compound & method & result \\
\hline
reaction of NbF$_{3}$I$_{2}$ with HI to form NbF$_{2}$I$_{3}$ and HF in the gas phase & ωB97X-D3(BJ) & r(Nb–I) for the bond formed in the first product 2.60 angstrom; first-product Mayer bond order for the newly created Nb–I bond 1.20; charge on Nb in the first product from Hirshfeld population analysis 0.66 e; new H–F bond length in the second product 0.93 angstrom; BO_Mayer(H–F) of the new bond in product 2 0.97 \\
the gas-phase protolysis NbI5 + CH3CH(CH3)OH → Nb(CH3CH(CH3)O)I4 + HI & ωB97X-D3(BJ) & r(Nb–I) of the reacting bond in the first reactant 2.60 angstrom; MBO of the reacting Nb–I bond in reactant 1 1.27; net charge on the Nb atom in reactant 1 by Hirshfeld partitioning 0.46 e; second reactant's reacting H–O bond length 0.96 angstrom; H–O Mayer bond order in the second reactant (reacting bond) 0.98 \\